Simulation summary

## amorphous Al2O3 with 7.2 OH per nm², surface Al atom (bonded to 6 O; 2.0 Å below the adsorbate-free surface's top heavy atom) beside reacted HCl (split into Cl (on Al) and H (on O)), coverage 0.90 per nm²
PBEsol ΔSCF on r²SCAN+rVV10 geometries results
remark: its lab check passed, but had no case like this; one small patch, and a learned potential made the glass; the surface is metastable, as it has a lower form; its calibration, in a metal, may not carry over; other products may be lower
Al 2p3/2 XPS peak position on a binding-energy scale zeroed at the adsorbate-free surface's vacuum level and calibrated with one measured line: 79.72 eV